PBEsol gives Ti2ZnAl3 in P63/mmc a bulk modulus K of 120 GPa.
EAM (force field) gives CuAuPt2 in P63/mmc, No. 194 a bulk modulus K of 210 GPa.
PET-OMat-S (machine-learned potential) predicts that Sc4K3CsTe8 in Imm2, No. 44 has a bulk modulus K of 29 GPa.
PBEsol gives CdIn4Sb4S in R3m a bulk modulus K of 44 GPa.
PET-OMat-S (machine-learned potential) gives Al4Ni5Sc in P4/mmm, No. 123 a bulk modulus K of 142 GPa.
PET-MAD-S 1.6 (machine-learned potential) gives Mo2V3TiHf in C2/m, No. 12 a bulk modulus K of 152 GPa.
PET-OMat-S (machine-learned potential) gives Sr2AgCuBiAs in Cm a bulk modulus K of 43 GPa.
MACE-MPA-0 (machine-learned potential) predicts that GaIr2U2 in P4/mbm, No. 127 has a bulk modulus K of 148 GPa.
PET-OMAD-S (machine-learned potential) predicts that Mo2Ta6Hf in C2/m, No. 12 has a bulk modulus K of 176 GPa.
PBEsol predicts that Co2Rh2Mo3Ta in Fmm2, No. 42 has a bulk modulus K of 277 GPa.
PBEsol predicts that Ti2Bi2O7 in C2/m, No. 12 has a bulk modulus K of 56 GPa.
optB88-vdW predicts that RhIr2Nb in P4/mmm, No. 123 has a bulk modulus K of 295 GPa.